Q: What does r2SCAN+rVV10 give for the reaction Si-H* + Pt(acac)2 → Si-Pt(acac)* + Hacac (ligand exchange on a hydrogen-ended surface) on Si(100)-(2×1), with one H on each dimer atom (1.18 nm² cell)?
A: The length of the new platinum–silicon bond in the reaction product is 2.39 Å.